At the AM05 level, a neutral Mo vacancy in CaMo2O4 [Cmcm] (42-atom cell) shows a N(E) within ~0.4 eV of E$_F$ of 0.376 states/eV per atom. According to optB88-vdW, neutral antisite Al on the B sublattice in hexagonal ScAl$_2$B$_6$ [P6/mmm, #191] (54-atom supercell) has a N(E) within ~0.4 eV of E$_F$ of 0.165 states/eV per atom.